DFT results

[rev-vdW-DF2] bond scission CH3CH(CH3)OH(a) → CH3CH(CH2)OH(a) + H(a) on Ru(0001) with an ethylbenzene adlayer of 1.3 molecules/nm², 1.59 nm² cell, PhEt: ethylbenzene: d_TS(C-H), breaking bond = 1.50 angstrom, magnitude of the imaginary frequency at the transition state in the rigid-slab approximation = 966 cm^-1, total net Bader charge of the adsorbed species in the TS geometry = -0.19 e, ΔE_ZPE‡ for the forward reaction = -0.16 eV
[rev-vdW-DF2] reaction Mo(N(CH3)2)4* → Mo(CH3NCH2)(N(CH3)2)3* + H* on Mo/Si-terminated tetragonal MoSi2(110): d_TS(C-H), breaking bond = 1.60 angstrom, magnitude of the imaginary frequency at the transition state in the rigid-slab approximation = 947 cm^-1, total net Bader charge of the adsorbed species in the TS geometry = -0.86 e, ΔE_ZPE‡ for the forward reaction = -0.16 eV
[rev-vdW-DF2] reaction Ru(Cp)* → Ru(cyclo[CCHCHCHCH])* + H* on Al/Ru-terminated RuAl(110): d_TS(C-H), breaking bond = 1.63 angstrom, magnitude of the imaginary frequency at the transition state in the rigid-slab approximation = 786 cm^-1, total net Bader charge of the adsorbed species in the TS geometry = -0.73 e, ΔE_ZPE‡ for the forward reaction = -0.18 eV
[rev-vdW-DF2] reaction Rh(EtCp)(chd)* → Rh(cyclo[CH2CHCHCHCHCH])(EtCp)* + H* on Rh(111) precovered with 5.7 NH per nm², 1.57 nm² cell, chd: 1,3-cyclohexadiene: d_TS(C-H), breaking bond = 1.76 angstrom, magnitude of the imaginary frequency at the transition state in the rigid-slab approximation = 661 cm^-1, total net Bader charge of the adsorbed species in the TS geometry = 0.19 e, ΔE_ZPE‡ for the forward reaction = -0.19 eV
[rev-vdW-DF2] CH3CH2I* → CH2CH2I* + H*, Ir(111), 2.5 Me-amd nm⁻² precoverage, 1.61 nm² cell, Me-amd: N,N'-dimethylacetamidinate: d_TS(C-H), breaking bond = 1.43 angstrom, magnitude of the imaginary frequency at the transition state in the rigid-slab approximation = 764 cm^-1, total net Bader charge of the adsorbed species in the TS geometry = -0.11 e, ΔE_ZPE‡ for the forward reaction = -0.13 eV
[rev-vdW-DF2] CH3OH(ads) → CH2OH(ads) + H(ads) on Mo(321) at a N(CH3)2 precoverage of 3.6 nm⁻², surface cell area 1.11 nm²: d_TS(C-H), breaking bond = 1.53 angstrom, magnitude of the imaginary frequency at the transition state in the rigid-slab approximation = 851 cm^-1, total net Bader charge of the adsorbed species in the TS geometry = -0.49 e, ΔE_ZPE‡ for the forward reaction = -0.16 eV
[rev-vdW-DF2] the reaction HCN* → CN* + H* on Al/Cu-terminated θ-CuAl2(101) (remark: a much lower path may exist): d_TS(C-H), breaking bond = 1.49 angstrom, magnitude of the imaginary frequency at the transition state in the rigid-slab approximation = 941 cm^-1, total net Bader charge of the adsorbed species in the TS geometry = -0.89 e, ΔE_ZPE‡ for the forward reaction = -0.20 eV